Formula & Space group & Theory & Reflection dip wavelength λ_dip [nm] & Reflectivity at the dip [%] \\
\hline
ordered TiSe₀.₅S₁.₅ & Pm & r2SCAN+rVV10 & 440 & 24 \\
Y₈GeAs₃Te₃ & R-3m & r2SCAN+rVV10 & 530 & 25 \\
Zr₂InSb₂ & P4/mbm & DFT (r2SCAN) & 530 & 45 \\
BaSr₂Mg₂Ga₂ & R-3m & DFT (r2SCAN) & 460 & 47 \\
Sc4C2AsS & P-6m2 & DFT (r2SCAN) & 720 & 38 \\
Ca₂Pd₄GeSb₃ & P-4m2 & DFT (r2SCAN) & 440 & 25 \\
MgGa & Cmcm & DFT (r2SCAN) & 740 & 46 \\
Mg2Ir5ZnB2 & P4/mbm & DFT (r2SCAN) & 530 & 39 \\
YMgNi₂ & Amm2 & DFT (r2SCAN) & 460 & 51 \\
Ta₂MnCoIr₂Zn₂ & P-4m2 & DFT (r2SCAN) & 620 & 47 \\
V₄WFe & P4/mmm & DFT (r2SCAN) & 450 & 55 \\
TbB6 & Pm-3m & DFT (r2SCAN) & 600 & 4 \\